DFT results

| Formula | Space group | Method | Remark | Enthalpy of formation [eV/atom] |
|---|---|---|---|---|
| Al₃Rh | Pm3̄n | HSE06 | doubtful: it includes the strain energy of another functional's geometry | -0.7 |